{"compound": "ferroelectric orthorhombic hafnia", "system": "Si at the Hf position complexed with Al at the Hf position, charge 0, spin 1/2, about C1 symmetry, nucleus: Hf with 7 O at 2.05 to 2.41 Å, 2.41 Å from the atom with the most spin", "method": "PBEsol on HSE06 geometries", "remark": "a lower, rearranged state exists; the electron may be partly the host's own; the isotropic part lacks core polarization", "Hf-177 isotropic HFCC [MHz]": -8.34, "¹⁷⁷Hf anisotropic hyperfine parameter b (A∥ = a + 2b) [MHz]": -0.40}